Computed values

At the r2SCAN+rVV10 level, tricarbonyl(trimethylenemethane)ruthenium adsorbed on a full inhibitor layer of octylphosphonic acid (bound by OctPO3H2 + OH* → PC8H18O3* + H2O; 0.7 per nm²) on methylated amorphous SiO2 with 2.8 Si-CH3/nm² and 1.4 OH/nm² (model of SiOCH) (1.45 nm² cell) (remark: not checked against measurements; one patch of a glass that a learned potential made; the slab may have a lower form) shows a molecular adsorption energy (negative if bound) of -0.64 eV.
According to optB88-vdW//r2SCAN+rVV10, HfCl4 adsorbed on a full inhibitor layer of diethyl disulfide (bound by Et2S2 → 2 C2H5S*; 2.5 per nm²) on clean Ru(0001) (1.57 nm² cell) (remark: not checked against measurements; it binds more strongly between the inhibitors; the inhibitors move aside, over an unknown barrier) has a molecular adsorption energy (negative if bound) of -0.64 eV.
At the optB88-vdW//r2SCAN+rVV10 level, tetraisopropoxohafnium adsorbed on a full inhibitor layer of (dimethylamino)trimethylsilane (bound by SiMe3(NMe2) → SiC5H14N* + ½ H2; 2.0 per nm²), less one molecule per cell, on clean W(110) (1.48 nm² cell) (remark: not checked against measurements) shows a molecular adsorption energy (negative if bound) of -1.48 eV.
At the optB88-vdW//r2SCAN+rVV10 level, HfCl4 adsorbed on a full inhibitor layer of dichlorodimethylsilane (bound by SiMe2Cl2 + H* → SiC2H6Cl* + HCl; 2.6 per nm²) on amorphous Si3N4 with 4.3 NH2 and 4.3 NH per 100 Å² of surface (1.16 nm² cell) (remark: not checked against measurements; one patch of a glass that a learned potential made; the slab has a lower form) shows a molecular adsorption energy (negative if bound) of -0.73 eV.